Compound; Space group; Case; Functional; Remark; Result
Ga6InP6Sb; R3m; -; PET-OMat-S (machine-learned potential); -; "elastic constant C44 34.83 GPa; νH 0.252; Vickers hardness (empirical model) 5.848 GPa; polycrystalline P-wave velocity 5.173 km s⁻¹; transverse sound velocity vt of the polycrystalline aggregate 2.979 km s⁻¹; Debye temperature derived from elastic moduli 347.1 K"
PtSSe; P63mc; -; HSE; -; "calculated minimum direct band gap 1.587 eV; harmonic average of the effective mass of holes over crystal directions 0.886 m₀"
PuGe2; C2/c; -; optB86b-vdW+SOC; -; magnetic moment 0.00 μB/atom
PbMg2ZnTe4; Pmm2; same cell size and shape as HgMg2ZnTe4; GLLB-SC; -; calculated Eg 1.63 eV
Cr5Ir; P4/mmm; -; PBEsol+SOC; doubtful; "density of states N(E) averaged over approximately EF ± 0.2 eV 0.955 states/eV per atom; highest spin moment of any atom 1.819 μB; magnitude of the largest atomic orbital magnetic moment 0.100 μB"
CS2; Pbcn; 1.5 GPa; optB88-vdW; -; V/N 22.7 Å3/atom
Sr2ZrSnO6; C2/m; -; HSE; doubtful; harmonic average of the effective mass of holes over crystal directions 1.944 m₀
MnBiO3; Pm-3m; -; GGA-PBEsol; -; V/N 11.4 Å3/atom
GeSiCSn; Pmm2; -; HSE; -; calculated Eg 0.00 eV
Hf2NbS3Te3; P3m1; -; PBEsol+DMFT; -; calculated Eg 0.00 eV
RbMoTeO6; P-31m; -; HSE; -; highest spin moment of any atom 0.597 μB
MgS; P63mc; -; GGA-PBEsol; -; calculated Eg 3.33 eV